First-principles data

According to optB88-vdW//rev-vdW-DF2, the dissociation of adsorbed CHCHCHO into adsorbed CHCHCH and O on Cu(111) (remark: the same calculation in rev-vdW-DF2 missed its lab check) has an activation barrier relative to the adsorbed reactant of 1.55 eV.

According to ωB97M-V//ωB97X-D3(BJ), gaseous Si(nPr)Cl (name: chloro(propyl)silicon) has a multiplicity of the most stable spin state of 1.

According to ωB97X-D3(BJ), gaseous SiCl3(CH2CH2CH3) has a molecular dipole moment of 2.25 D.

According to r²SCAN+rVV10//rev-vdW-DF2, the cyclic adsorbate CH(SiH2)CHCHCHCH on the Si termination of TiSi(210) (lattice constants a > c > b) (remark: the same calculation in rev-vdW-DF2 missed its lab check) has a formation energy relative to SiH4(g), CH4(g) and H2(g) of 5.22 eV.

At the LDA level, parallel-stacked bilayer H-MoTe2 sliding from AbA BcB to AbA CaC (out-of-plane pressure of 0.5 GPa, stacking labeled bottom to top, anions in uppercase) (remark: not checked against measurements) shows a unit-cell parameter frozen at the single-layer value of 3.465 Å, a change in electrostatic potential difference across the slab (vacuum above minus vacuum below) of 155.9 mV, a 2D switchable OOP polarization (half the absolute change in dipole moment per area) of 0.690 pC/m, an interlayer slip barrier of 32.23 meV per unit cell, an interlayer slip barrier per unit interface area of 3.100 meV Å⁻² and a peak shear stress between the layers of 791 MPa.

At the HISS level, a Se vacancy with added N near the interface of amorphous HfO2 on monolayer WSe2 (distance to interface 1 = 1.6 Å, in 1L-WSe2) (remark: one site in one model; one charge is only metastable; the same calculation in HSE06 missed its lab check) shows a +1/0 transition energy above the valence-band top of single-layer WSe2 of -0.23 eV.

At the r2SCAN level, an In atom (bonded to 5 O; to 6 O without the defect; 2.33 Å from the defect) at an O vacancy (charge +2; the missing O was bonded to 1 In, 2 Ga and 1 Zn; nearest metals Ga at 2.2 Å, Ga at 2.2 Å, In at 2.3 Å, Zn at 2.7 Å and In at 3.3 Å) in amorphous InGaZnO4 (a-InGaZnO4) (remark: such values missed their lab check, which had only other elements; a learned potential made the glass) shows a ¹¹⁵In C_Q of -124 MHz and an EFG asymmetry parameter η of 0.80.

At the PBEsol level, Al/Cl co-substituted anatase TiO2 with 1 Al on the Ti sublattice and 1 Cl on the O sublattice per 8 f.u. (lowest-energy config. found, stress σ = 0, s.g. P1) (remark: not checked against measurements) shows a calculated band gap Eg of 2.16 eV.

According to scalar-relativistic LDA, the Ar–Zr pair (neutral atoms, isolated) (lowest-energy state found, with respect to the isolated atoms) (remark: not checked against measurements) has an E_int at R = 1.2 Å of 57.99 eV, an E_int at R = 1.3 Å of 39.15 eV, an E_int at R = 1.4 Å of 26.61 eV, an E_int at R = 1.5 Å of 18.07 eV, an E_int at R = 1.6 Å of 12.22 eV and an E_int at R = 1.8 Å of 5.231 eV.

According to LDA, antipolar orthorhombic (Pbca) HfO2 with Ce on 12.5% of the cation sites, with the dopants filling adjacent cation planes in turn, normal to the polar phase's c axis (no applied stress or strain, modeled with a Hf28Ce4O64 cell) (remark: not checked against measurements) has a calculated band gap Eg (counting any defect levels) of 2.20 eV.

At the transition-state theory on HSE06-D3(BJ)//r²SCAN+rVV10 level, the reaction Mo(MeCp)(CO)2(NO) → Mo(MeCp)(CO)(NO)* + CO (Mo(MeCp)(CO)2(NO) = dicarbonyl(methylcyclopentadienyl)(nitrosyl)molybdenum) at a full inhibitor layer of acetylacetone (enol) (bound by Hacac + NH2* → C5H7O2* + NH3; 3.4 per nm²), less one molecule per cell, on a-Si3N4 slab terminated by NH2 (4.3 nm⁻²) and NH (4.3 nm⁻²) (1.16 nm² supercell, gas pressure 10 Pa) (remark: not checked against measurements; an unconfirmed saddle; its edge-sharing tetrahedra may be unusually reactive; one patch of a glass that a learned potential made; the slab has a lower form; with estimated vibrations) shows a log10 of the first-order rate constant for reaction of the adsorbed species, in s⁻¹, at 250 °C of -12.6.

According to r²SCAN+rVV10, the band of the O-H stretch of OH bonded to Si (2 modes per cell) at the reacting site before the step O-H* + SiMe2(NMe2)2 → O-SiMe(NMe2)2* + CH4 on low-cristobalite SiO2(101) (single-silanol coverage: 4.9 nm⁻²) (A_cell = 1.6 nm²) (remark: not checked against measurements) has an out-of-plane IR intensity per cell of 8.3 km/mol.

According to r²SCAN+rVV10, lutetium- and tantalum-codoped HfO2, space group Pbcn (No. 60), cation-site fractions 6.25% Lu and 6.25% Ta (cell and ions relaxed to zero stress, single Hf28Lu2Ta2O64 SQS cell) has a Q_Bader(Lu), mean of 2.23 e, a Q_Bader(Hf), mean of 2.74 e, a Q_Bader(Ta), mean of 3.05 e and a Q_Bader(O), mean of -1.36 e.

At the CCSD(T)//ωB97X-D3(BJ) level, the gas-phase ion-pair formation e⁻ + BCl2(OH2) → BCl(OH2)⁺ + Cl⁻ + e⁻ (remark: not checked against measurements) shows an Eth (thermochemical, 0 K) of 7.48 eV.

At the r²SCAN-D4//ωB97X-D3(BJ) level, gaseous MoCp⁻ (septet, anion of: (cyclopentadienyl)molybdenum) (remark: the singlet is spin-contaminated, so the true gap may differ much) shows an electronic energy of the singlet relative to the septet of 0.97 eV.

According to optB88-vdW//rev-vdW-DF2, decomposition of surface-bound SiBr to Br* and Si* on Si-terminated NbSi2 (10-12) (remark: not checked against measurements) has a reaction energy at infinite separation of the adsorbed species of -0.22 eV.

According to HISS, interstitial H near the monoclinic HfO2(001)/amorphous SiO2 interface (3.2 Å from interface 2 in a-SiO2, bonded to 1 O for q = +1 and to 1 Si for q = -1) (remark: one site in one model; its depth differs with its charge; the same calculation in HSE06 missed its lab check) has an effective correlation energy U_eff at charge state 0 of -2.46 eV.

At the r²SCAN-D4/SMD//B3LYP-D4 level, the process Si(CH3)(OSiH3)3 + HF → SiF(CH3)(OSiH3)2 + SiH3(OH) in the aqueous phase (purely implicit solvation in pure water, undissociated molecules at 1 M) (remark: checked against only a few measurements; the continuum hydrates HF too weakly) shows a Gibbs free energy of reaction at 25 °C of -33.5 kJ mol⁻¹.

According to PBE0-D3(BJ)//ωB97X-D3(BJ), the gas-phase dissociative ionization e⁻ + AlBr2I → AlBr2 + I⁺ + 2 e⁻ (remark: not checked against measurements) has an Eth (thermochemical, 0 K) of 13.70 eV.

According to RPBE on rescaled r²SCAN geometries, a free-standing 0.64 nm thick (001) film of TiSi2 (Fddd) (with a the shortest axis and c the longest, 3 atomic layers, 300 K, current along [100]) (remark: not checked against measurements) has a ballistic conductance per unit width of 5.17 G₀/nm, an area-normalized ballistic conductance of 0.621 ×10¹⁵ S/m², a Sharvin conductance per unit area relative to the bulk value of 0.939 and a ratio of electrical conductivity to that of the bulk for a common constant relaxation time of 0.490.

At the r²SCAN+rVV10 level, one H2 molecule in hydrogenated amorphous silicon-carbon alloy (a-SiC:H) with 42 at.% H (model composition Si40C44H60) (remark: not checked against measurements; the glass is a bond-switching model) shows a median permeation activation energy EP (5 cells, maximum along the most favorable pathway through the glass, measured from the free gas) of 0.77 eV, a ZPVE-corrected permeation energy barrier (top of the easiest percolation path through the glass, free gas taken as zero, median over 5 cells) of 0.89 eV, a 5-cell median of the bottleneck energy on the easiest diffusion path through the glass, relative to the most stable site of 0.87 eV and an E_diff incl. ZPE (top of easiest path through the glass vs. lowest site, median of 5 cells) of 0.90 eV.

According to ωB97X-D3(BJ), gaseous SnH3I⁻ (doublet, anion of: trihydridoiodotin) has a largest hydrogen–tin–iodine bond angle of 153 deg.

At the PBE0-D3(BJ)//ωB97X-D3(BJ) level, gaseous Ru(NH2)⁻ (triplet, anion of: amidoruthenium) (remark: the singlet is spin-contaminated, so the true gap is probably about twice this; a ground state's spin is unsure) shows a ΔE_elec(singlet − triplet) of 0.45 eV.

At the CCSD(T)//ωB97X-D3(BJ) level, the electron-induced ion-pair dissociation of gaseous TeO2(OH)2 into OH⁻ and rearranged TeO2(OH)⁺ (remark: not checked against measurements) shows an Eth (thermochemical, 0 K) of 10.51 eV.